Crystal; Symmetry; Case; Theory; Remark; Result
tetragonal perovskite BaO3Ti; -; Ir on the Ba site, μ_i = μ_i(pure element) for every species; HSE; "the perfect host is probably unstable at 0 K; a hybrid suits this metal reservoir poorly; not checked against measurements"; "defect formation energy at the valence band maximum (q = 0) 7.92 eV; defect formation energy at the valence band maximum (q = -1) 10.44 eV"
luzonite-type AlAs4Ga3; -; Ag on the Ga site, ordered alloy, at the chemical-potential limit that minimizes the defect formation energy, μ_Ag = 0 eV and μ_Ga = -0.9 eV referenced to the elements; r2SCAN with HSE06 band edges; not checked against measurements; "defect formation energy at the valence band maximum (q = 0) 1.80 eV; defect formation energy at the valence band maximum (q = -1) 2.22 eV; defect formation energy at the valence band maximum (q = -2) 3.03 eV; ΔH_f (E_F = E_VBM + E_g/2) 1.36 eV"
Al3As4In; P-43m; Zn on the In site, ordered alloy, at the chemical-potential limit that minimizes the defect formation energy, μ_Zn = -0.22 eV and μ_In = -0.56 eV referenced to the elements; r2SCAN with HSE06 band edges + a hydrogenic model with r2SCAN's band mass; not checked against measurements; defect formation energy at the valence band maximum (q = 0) 0.85 eV
B-Nb2O5; -; N on the O site, 2-coordinate 8f site with Nb neighbors at d_mean = 1.94 Å, in the growth limit that most favors the defect, μ_N = -1.03 eV and μ_O = -3.19 eV taking the pure elements as zero; r2SCAN with HSE06 band edges; "an unsure finite-size correction; not checked against measurements"; defect formation energy at the valence band maximum (q = +7) -10.95 eV
Al2SbAs; P-4m2; Ti on Al's site, an ordered alloy, in the growth that favours it most, with chemical potentials relative to the elements of -1.17 eV for Ti and -0.2 eV for Al; r2SCAN+rVV10 with HSE06 band edges; not checked against measurements; "defect formation energy at the valence band maximum (q = +1) 1.11 eV; defect formation energy at the valence band maximum (q = 0) 1.72 eV; defect formation energy at the valence band maximum (q = -1) 3.05 eV; ΔH_f (E_F = E_VBM + E_g/2) 1.72 eV"
tetragonal O3PbTi; P4mm; Ni on the Ti site, growth conditions chosen to minimise the dopant's formation energy, chemical potentials of -1.31 eV (Ni) and -8.05 eV (Ti) referenced to the elements; r2SCAN with HSE06 band edges; not checked against measurements; "defect formation energy at the valence band maximum (q = +1) 1.95 eV; defect formation energy at the valence band maximum (q = 0) 2.10 eV; defect formation energy at the valence band maximum (q = -1) 2.35 eV; defect formation energy at the valence band maximum (q = -2) 3.03 eV; ΔH_f (E_F = E_VBM + E_g/2) -0.02 eV"
galena (PbS); Fm-3m; O on the S site, growth conditions chosen to minimise the dopant's formation energy, chemical potentials of -2.54 eV (O) and -1.34 eV (S) referenced to the elements; r2SCAN+rVV10 with HSE06 band edges; not checked against measurements; "defect formation energy at the valence band maximum (q = 0) 0.78 eV; ΔH_f (E_F = E_VBM + E_g/2) 0.78 eV"
orthorhombic perovskite O3PbZr; Pbam; Sr on the Zr site, growth conditions chosen to minimise the dopant's formation energy, chemical potentials of -5.67 eV (Sr) and -9.04 eV (Zr) referenced to the elements; r2SCAN with HSE06 band edges; "not converged with the cell's size; not checked against measurements"; defect formation energy at the valence band maximum (q = -1) 3.98 eV
Al4AsSb3; P-43m; P in an interstitial position, ordered alloy, chemical potentials referenced to the elemental phases; HSE; "a lower state may be missing; the guest may have taken a host atom's site; not checked against measurements"; defect formation energy at the valence band maximum (q = +3) 1.33 eV
HfO4Zr; Cmmm; Re on the Zr site, growth conditions chosen to minimise the dopant's formation energy, chemical potentials of 0 eV (Re) and -6.31 eV (Zr) referenced to the elements; r2SCAN with HSE06 band edges; "the host itself is unstable; the chemical potentials are unsure; not checked against measurements"; "defect formation energy at the valence band maximum (q = -3) 14.59 eV; ΔH_f (E_F = E_VBM + E_g/2) 0.68 eV"
ferroelectric LiO3Ta; R3c; Pt on the Ta site, growth conditions chosen to minimise the dopant's formation energy, chemical potentials of -0.04 eV (Pt) and -8.51 eV (Ta) referenced to the elements; r2SCAN with HSE06 band edges; not checked against measurements; "defect formation energy at the valence band maximum (q = +3) -1.50 eV; defect formation energy at the valence band maximum (q = +2) -0.85 eV; defect formation energy at the valence band maximum (q = +1) 0.43 eV; defect formation energy at the valence band maximum (q = 0) 1.95 eV; defect formation energy at the valence band maximum (q = -1) 3.76 eV; defect formation energy at the valence band maximum (q = -2) 7.96 eV"
ceria (CeO2); Fm-3m; Ir on Ce's site, in the growth that favours it most, with chemical potentials relative to the elements of -0.66 eV for Ir and -8.97 eV for Ce; r2SCAN with HSE06 band edges; not checked against measurements; "defect formation energy at the valence band maximum (q = -1) 5.48 eV; defect formation energy at the valence band maximum (q = -2) 8.10 eV; defect formation energy at the valence band maximum (q = -3) 10.69 eV; ΔH_f (E_F = E_VBM + E_g/2) 2.58 eV"